| compound | space group | case | method | result |
|---|---|---|---|---|
| monoclinic NaLaScTaO6 | Pc, monoclinic | - | LDA, of the electrons alone, at long wavelengths | refractive index 2.221; birefringence 0.015 |
| YZrAl6 | P4/mmm | - | r²SCAN | density 3.95 g/cm³; energy above competing phases 27 meV/atom; cohesive energy 4.40 eV/atom; states at Fermi level 0.28 per eV per atom |
| KNa2P9 | P1 | - | HSE06 | calculated least direct gap 2.39 eV; density 1.91 g/cm³; energy above competing phases 20 meV/atom |
| monoclinic copper monoxide | C2/c, monoclinic | temperature: 300, grain: 50 | r2SCAN+U | share of the heat-carrying phonons' scattering that is by four-phonon collisions at 300 K by the Boltzmann equation in r2SCAN+U 7.9 %; free path beyond which half of the heat is carried at 300 K by the Boltzmann equation in r2SCAN+U 79.4 nm; share of the lattice thermal conductivity in r2SCAN+U at 300 K that is left in grains of 50 nm 44 % |